Calculated properties

Zn₃Mg₃S₄Se₂ (Cm), phosphorus atom occupying a selenium lattice site (P_{Se}) (next to 2 Mg and 2 Zn), site fraction 1/6 | HSE06 | calculated widest gap near the Fermi level: 1.612 eV | calculated gap between filled and empty levels: 1.337 eV | net spin moment of the cell: 1 μB | largest spin moment on one atom: 0.433 μB
TiInTlF₆ (Cm), neutral missing fluorine atom (v_{F}) (site 1 of 4), 36 atoms per supercell | HSE06 | calculated widest gap near the Fermi level: 2.257 eV | calculated gap between filled and empty levels: 0.865 eV | net spin moment of the cell: 1 μB | largest spin moment on one atom: 0.715 μB
TlYP₂Se₆ (P2₁), chlorine atom occupying a selenium lattice site (Cl_{Se}) (site 6 of 6), dopant: Cl, 4.17% | HSE06 (remark: doubtful) | calculated widest gap near the Fermi level: 1.024 eV
NaRbS (P4/nmm), cadmium atom occupying a sodium lattice site (Cd_{Na}), site fraction 1/8 | HSE06 | calculated widest gap near the Fermi level: 2.610 eV | calculated gap between filled and empty levels: 0.000 eV
Al₃Fe (P4₂/mnm) | r2SCAN | calculated widest gap near the Fermi level: 0.267 eV | calculated gap between filled and empty levels: 0.267 eV
AlGa₅Sb₆ (Pmm2) | B1WC | calculated widest gap near the Fermi level: 1.024 eV | calculated gap between filled and empty levels: 1.024 eV
MgSiO3 post-perovskite (Cmcm), As substituting for Si, 1 in 12 | HSEsol | calculated widest gap near the Fermi level: 3.098 eV | calculated gap between filled and empty levels: 1.290 eV | net spin moment of the cell: 1 μB | largest spin moment on one atom: 0.255 μB; vs expt.: undoped MgSiO3 (enstatite, Pbca): band gap 8.8 eV (300 K, normal-incidence specular reflectance)
ordered Hf₀.₅Zr₀.₅O₂ (I4₁/a), neutral missing hafnium atom (v_{Hf}), 24 atoms per supercell | PBEsol | calculated widest gap near the Fermi level: 3.458 eV | calculated gap between filled and empty levels: 0.000 eV
Al₄In₂P₅As (P3m1), tin atom occupying an indium lattice site (Sn_{In}) (site 1 of 2), dopant: Sn, 12.5% | PBEsol (remark: doubtful: the moment doesn't fit the electron count, so bands are partly filled on this k-mesh) | calculated widest gap near the Fermi level: 0.690 eV | calculated gap between filled and empty levels: 0.000 eV
K2NiF4-type Ca₂SiO₄ | HSE06 | calculated widest gap near the Fermi level: 6.124 eV | calculated gap between filled and empty levels: 6.124 eV
PtGeTe (Pca21) | HSE06 | calculated widest gap near the Fermi level: 0.327 eV | calculated gap between filled and empty levels: 0.327 eV
Ga6Al2NP7 (Pm), neutral Ga vacancy (site 4 of 6), 32-atom cell | r2SCAN+D4 (remark: doubtful: the moment doesn't fit the electron count, so bands are partly filled on this k-mesh) | calculated widest gap near the Fermi level: 0.794 eV | calculated gap between filled and empty levels: 0.000 eV
WSTe, molybdenum atom occupying a tungsten lattice site (Mo_{W}) (6-fold site) in a sheet, site fraction 1/12 | HSE06 | calculated widest gap near the Fermi level: 1.702 eV | calculated gap between filled and empty levels: 1.702 eV
InAuRa₂O₄ (P4/mmm) | RS-DDH | calculated widest gap near the Fermi level: 2.917 eV | calculated gap between filled and empty levels: 2.917 eV
TiZrThO₆ (Cm), neutral missing thorium atom (v_{Th}), 36 atoms per supercell | HSE06 | calculated widest gap near the Fermi level: 2.125 eV | calculated gap between filled and empty levels: 2.125 eV | net spin moment of the cell: 4 μB | largest spin moment on one atom: 0.684 μB
Tl₂CaBr₄ (P-1), neutral missing thallium atom (v_{Tl}), 35 atoms per supercell | HSE06 | calculated widest gap near the Fermi level: 4.099 eV | calculated gap between filled and empty levels: 0.000 eV
In2Ga3Al3Sb8 (P1), neutral Ga-on-In antisite (site 1 of 2), 32-atom cell | HSE06 | calculated widest gap near the Fermi level: 0.766 eV | calculated gap between filled and empty levels: 0.766 eV
ordered In₀.₅Ga₀.₅S₀.₂₅Se₀.₇₅ (Pm) | DD-RSH-CAM | calculated widest gap near the Fermi level: 1.784 eV | calculated gap between filled and empty levels: 1.784 eV
TaLaBa₂O₆ (C2/m), indium atom occupying a tantalum lattice site (In_{Ta}), site fraction 1/4 | PBEsol (remark: doubtful: the moment doesn't fit the electron count, so bands are partly filled on this k-mesh) | calculated widest gap near the Fermi level: 3.337 eV | calculated gap between filled and empty levels: 0.000 eV
Mo₂WS₅Te (P3m1) | HSE06 | calculated widest gap near the Fermi level: 0.314 eV | calculated gap between filled and empty levels: 0.314 eV
Sn₄ZrSe₁₀ (P-3m1), neutral missing selenium atom (v_{Se}) (site 4 of 5), 45 atoms per supercell | HSE06+D3(BJ) | calculated widest gap near the Fermi level: 0.914 eV | calculated gap between filled and empty levels: 0.914 eV
LiC₂HO₂ (P-1), nitrogen atom occupying a carbon lattice site (N_{C}) (next to 1 H), site fraction 1/12 | HSE06 (remark: doubtful) | calculated widest gap near the Fermi level: 2.254 eV
Mg2SnSiN4 (P2221), P substituting for N (next to 2 Si), 12.5% P | DD-RSH-CAM | calculated widest gap near the Fermi level: 2.216 eV | calculated gap between filled and empty levels: 2.216 eV
SrAlNbO5 (C2/c), Zn substituting for Al, 1 in 4 | HSE06 | calculated widest gap near the Fermi level: 3.224 eV | calculated gap between filled and empty levels: 0.855 eV | net spin moment of the cell: 1 μB | largest spin moment on one atom: 0.385 μB
post-titanite CaGe₂O₅, phosphorus atom occupying an oxygen lattice site (P_{O}) (site 4 of 4), site fraction 1/20 | PBEsol0 | calculated widest gap near the Fermi level: 2.417 eV | calculated gap between filled and empty levels: 2.417 eV | net spin moment of the cell: 1 μB | largest spin moment on one atom: 0.421 μB
NaSe₂ (I-42d), sulfur atom occupying a selenium lattice site (S_{Se}) (4-fold site), site fraction 1/32 | r2SCAN+D3(BJ) | calculated widest gap near the Fermi level: 1.470 eV | calculated gap between filled and empty levels: 1.470 eV
K4NaAt5 (R-3m) | r2SCAN+rVV10 | calculated widest gap near the Fermi level: 3.347 eV | calculated gap between filled and empty levels: 3.347 eV
Zn₂MgSe₂Te (P3m1), neutral missing tellurium atom (v_{Te}) (next to 4 Zn), 48 atoms per supercell | r2SCAN | calculated widest gap near the Fermi level: 0.868 eV | calculated gap between filled and empty levels: 0.868 eV
LaKSiSe₄ (P2₁), neutral missing lanthanum atom (v_{La}), 28 atoms per supercell | mTASK | calculated widest gap near the Fermi level: 2.263 eV | calculated gap between filled and empty levels: 0.000 eV
ordered Ba₀.₇₅Ca₀.₂₅Se (Cmmm) | GW (G0W0@r2SCAN) | calculated widest gap near the Fermi level: 2.997 eV | calculated gap between filled and empty levels: 2.997 eV
Au₃ScO₆ (P-1), phosphorus atom occupying an oxygen lattice site (P_{O}) (site 2 of 3), dopant: P, 8.33% | DSH | calculated widest gap near the Fermi level: 2.177 eV | calculated gap between filled and empty levels: 2.177 eV | net spin moment of the cell: 1 μB | largest spin moment on one atom: 0.522 μB
double perovskite TiLa₂MgO₆, yttrium atom occupying a lanthanum lattice site (Y_{La}), site fraction 1/8 | r2SCANh (remark: doubtful: the cell isn't fully relaxed) | calculated widest gap near the Fermi level: 4.662 eV | calculated gap between filled and empty levels: 4.662 eV